Calculated properties

ωB97X-D3(BJ) run on transition state of the gas-phase protolysis Ir(EtCp)(cod) + HI → Ir(cod)I + EtCpH, singlet path; EtCpH: 1-ethylcyclopentadiene, cod: 1,5-cyclooctadiene finished: imaginary frequency magnitude = 161 cm⁻¹, net charge of the first reactant fragment from Hirshfeld population analysis = 0.57 e
ωB97X-D3(BJ) run on the transition state of the gas-phase ligand exchange Ni(acac)2 + AlH3 → NiH(acac) + AlH2(acac), triplet path, step 2 of 2; acac: acetylacetonate finished: imaginary frequency magnitude = 77 cm⁻¹, Ni···Al separation in the additional bonding contact between the reactants = 2.41 angstrom, Mayer bond index of the additional Ni–Al bond joining the two reactants = 0.44, Ni···H separation in the additional bonding contact between the reactants = 1.76 angstrom, Mayer bond index of the additional Ni–H bond joining the two reactants = 0.40, net charge of the first reactant fragment from Hirshfeld population analysis = 0.00 e
ωB97X-D3(BJ) run on transition state of the gas-phase silylation Nb(N(CH3)2)5 + SiH4 → Nb(N(CH3)2)4(SiH3) + HN(CH3)2, on the singlet surface finished: imaginary frequency magnitude = 1412 cm⁻¹, Nb···H separation in the additional bonding contact between the reactants = 2.07 angstrom, Mayer bond index of the additional Nb–H bond joining the two reactants = 0.21, net charge of the first reactant fragment from Hirshfeld population analysis = 0.15 e
ωB97X-D3(BJ) run on transition state for the gas-phase silylation reaction Al(C2H5)3 + SiH4 → Al(C2H5)2(SiH3) + C2H6, on the singlet surface finished: imaginary frequency magnitude = 1369 cm⁻¹, Al···H separation in the additional bonding contact between the reactants = 1.66 angstrom, Mayer bond index of the additional Al–H bond joining the two reactants = 0.28, net charge of the first reactant fragment from Hirshfeld population analysis = 0.03 e
ωB97X-D3(BJ) run on transition state of the gas-phase protolysis Ru(dmpd)2 + HCOOH → Ru(HCOO)(dmpd) + Hdmpd, singlet path; Hdmpd: 2,4-dimethyl-1,3-pentadiene, dmpd: 2,4-dimethylpentadienyl finished: imaginary frequency magnitude = 1279 cm⁻¹, Ru···H separation in the additional bonding contact between the reactants = 2.14 angstrom, Mayer bond index of the additional Ru–H bond joining the two reactants = 0.14, net charge of the first reactant fragment from Hirshfeld population analysis = 0.09 e
ωB97X-D3(BJ) run on transition state for the gas-phase silylation reaction TiF4 + Si2H6 → Ti(SiH3)F3 + SiH3F, on the singlet surface finished: imaginary frequency magnitude = 275 cm⁻¹, Ti···Si separation in the additional bonding contact between the reactants = 2.73 angstrom, Mayer bond index of the additional Ti–Si bond joining the two reactants = 0.34, net charge of the first reactant fragment from Hirshfeld population analysis = -0.16 e
ωB97X-D3(BJ) run on the transition state of the gas-phase ligand exchange MoOF4 + SiH2Cl2 → MoOClF3 + SiH2ClF, singlet path finished: imaginary frequency magnitude = 162 cm⁻¹, net charge of the first reactant fragment from Hirshfeld population analysis = 0.01 e
ωB97X-D3(BJ) run on the transition state of the gas-phase reaction Ru(C2H5)Cp(CO)2 + cyclo[OSiH2OSiH2OSiH2OSiH2] → Ru(OSiH2OSiH2OSiH2OSiH2CH2CH3)Cp(CO)2, singlet path; second reactant: a molecular model of a siloxane ring of four Si; surface modeled: silica finished: imaginary frequency magnitude = 156 cm⁻¹, net charge of the first reactant fragment from Hirshfeld population analysis = 0.57 e
ωB97X-D3(BJ) run on transition state for the gas-phase silylation reaction ZrF4 + Si2H6 → Zr(SiH3)F3 + SiH3F, on the singlet surface finished: imaginary frequency magnitude = 226 cm⁻¹, Zr···Si separation in the additional bonding contact between the reactants = 2.87 angstrom, Mayer bond index of the additional Zr–Si bond joining the two reactants = 0.26, net charge of the first reactant fragment from Hirshfeld population analysis = -0.13 e
ωB97X-D3(BJ) run on transition state for the gas-phase silylation reaction TiF4 + SiH4 → Ti(SiH3)F3 + HF, on the singlet surface finished: imaginary frequency magnitude = 787 cm⁻¹, Ti···H separation in the additional bonding contact between the reactants = 1.96 angstrom, Mayer bond index of the additional Ti–H bond joining the two reactants = 0.17, net charge of the first reactant fragment from Hirshfeld population analysis = -0.12 e
ωB97X-D3(BJ) run on transition state for the gas-phase silylation reaction SiHCl3 + Si2H6 → SiH3SiHCl2 + SiH3Cl, on the singlet surface finished: imaginary frequency magnitude = 274 cm⁻¹, Si–Si distance (additional bond between the reactants) = 2.74 angstrom, Mayer BO of the additional intermolecular Si-Si bond between the reactants = 0.31, net charge of the first reactant fragment from Hirshfeld population analysis = -0.17 e
ωB97X-D3(BJ) run on RhCl(CO)2 + N2H4 → Rh(NH2NH)(CO)2 + HCl protolysis transition state in the gas phase, step 1 of the 2-step singlet mechanism finished: imaginary frequency magnitude = 63 cm⁻¹, Cl···H separation in the additional bonding contact between the reactants = 2.11 angstrom, Mayer bond index of the additional Cl–H bond joining the two reactants = 0.19, net charge of the first reactant fragment from Hirshfeld population analysis = -0.32 e
ωB97X-D3(BJ) run on transition state of the gas-phase reaction Si(CH3)3(N(CH3)2) + Si(OCH3)(OSiH3)3 → Si(CH3)3(OSi(OSiH3)3) + N(CH3)3, singlet path; second reactant: a molecular model of a methoxy group; surface modeled: silica finished: imaginary frequency magnitude = 669 cm⁻¹, net charge of the first reactant fragment from Hirshfeld population analysis = 0.18 e
ωB97X-D3(BJ) run on transition state of the gas-phase reaction Mo(CO)5 + SiH3NHSiH3 → MoH(N(SiH3)2)(CO)5, singlet path; second reactant: a molecular model of an imide bridge; surface modeled: silicon nitride finished: imaginary frequency magnitude = 1028 cm⁻¹, C···H separation in the additional bonding contact between the reactants = 1.71 angstrom, Mayer bond index of the additional C–H bond joining the two reactants = 0.20, net charge of the first reactant fragment from Hirshfeld population analysis = 0.31 e
ωB97X-D3(BJ) run on transition state for the gas-phase ligand-exchange reaction SiH3N(CH3)2 + AlI3 → SiH2IN(CH3)2 + AlHI2, on the singlet surface finished: imaginary frequency magnitude = 143 cm⁻¹, Si···Al separation in the additional bonding contact between the reactants = 2.98 angstrom, Mayer bond index of the additional Si–Al bond joining the two reactants = 0.19, net charge of the first reactant fragment from Hirshfeld population analysis = 0.11 e
ωB97X-D3(BJ) run on gas-phase insertion TS for SiCl4 + SiH2 → SiH2ClSiCl3, on the singlet surface finished: imaginary frequency magnitude = 133 cm⁻¹, net charge of the first reactant fragment from Hirshfeld population analysis = 0.08 e
ωB97X-D3(BJ) run on transition state for the gas-phase ligand-exchange reaction Ga(CH3)3 + SiCl4 → Ga(CH3)2Cl + SiCl3CH3, on the singlet surface finished: imaginary frequency magnitude = 203 cm⁻¹, net charge of the first reactant fragment from Hirshfeld population analysis = 0.06 e
ωB97X-D3(BJ) run on the transition state of the gas-phase reaction SiCl(CH3)3 + Si(NH2)3 → Si(CH3)3 + SiCl(NH2)3, doublet path; second reactant: a molecular model of a K centre, which is a threefold Si with an unpaired electron; surface modeled: silicon nitride finished: imaginary frequency magnitude = 114 cm⁻¹, Si–Si distance (additional bond between the reactants) = 2.56 angstrom, Mayer BO of the additional intermolecular Si-Si bond between the reactants = 0.55, net charge of the first reactant fragment from Hirshfeld population analysis = -0.08 e, net spin population on the first reactant fragment = 0.62
ωB97X-D3(BJ) run on the transition state of the gas-phase oxygen transfer Ir(EtCp) + N2O → IrO(EtCp) + N2, triplet path finished: imaginary frequency magnitude = 502 cm⁻¹, Ir···N separation in the shorter of the additional bonds joining the reactants = 2.17 angstrom, MBO(Ir–N) for the shorter additional inter-reactant bond = 0.49, iridium–nitrogen interatomic distance (longer additional reactant–reactant bond) = 2.50 angstrom, Mayer bond order of the longer additional Ir-N bond between the two reactants = 0.13, net charge of the first reactant fragment from Hirshfeld population analysis = 0.28 e
ωB97X-D3(BJ) run on the transition state of the gas-phase ligand exchange SiH2I2 + SiH2Cl2 → SiHClI2 + SiH3Cl, singlet path finished: imaginary frequency magnitude = 146 cm⁻¹, Si–Si distance (additional bond between the reactants) = 2.87 angstrom, Mayer BO of the additional intermolecular Si-Si bond between the reactants = 0.20, net charge of the first reactant fragment from Hirshfeld population analysis = 0.07 e
ωB97X-D3(BJ) run on transition state for the gas-phase silylation reaction RhCl(CO)2 + Si2H6 → Rh(SiH3)(CO)2 + SiH3Cl, on the singlet surface finished: imaginary frequency magnitude = 164 cm⁻¹, Rh···Si separation in the additional bonding contact between the reactants = 2.49 angstrom, Mayer bond index of the additional Rh–Si bond joining the two reactants = 0.59, net charge of the first reactant fragment from Hirshfeld population analysis = 0.10 e
ωB97X-V run on the transition state of the gas-phase ligand exchange Ru(acac)2(CO)2 + SiH2Cl2 → Ru(acac)Cl(CO)2 + SiH2ClOC(CH3)(CHC(CH3)(O)), singlet path; acac: acetylacetonate finished: imaginary frequency magnitude = 93 cm⁻¹, net charge of the first reactant fragment from Hirshfeld population analysis = 0.42 e
ωB97X-D3(BJ) run on transition state of the gas-phase reaction RuCp2 + Si(NH2)4 → Ru(NHSi(NH2)3)Cp + CpH, singlet path; second reactant: a molecular model of an amino group; surface modeled: silicon nitride (remark: another of the model's groups binds in the highest saddle, which may lie too low) finished: imaginary frequency magnitude = 1314 cm⁻¹, Ru···N separation in the additional bonding contact between the reactants = 2.18 angstrom, Mayer bond index of the additional Ru–N bond joining the two reactants = 0.42, net charge of the first reactant fragment from Hirshfeld population analysis = -0.02 e
ωB97X-D3(BJ) run on transition state of the gas-phase ligand exchange Rh(C2H4)2Cp + AlH3 → RhH(C2H4)2 + AlH2Cp, step 1 of the 2-step singlet mechanism finished: imaginary frequency magnitude = 246 cm⁻¹, Rh···Al separation in the additional bonding contact between the reactants = 2.98 angstrom, Mayer bond index of the additional Rh–Al bond joining the two reactants = 0.19, net charge of the first reactant fragment from Hirshfeld population analysis = 0.26 e